First-principles data

Crystal; Symmetry; Functional; Computed band gap [eV]
ordered InP0.5As0.5; P-4m2; HSE06; 0.88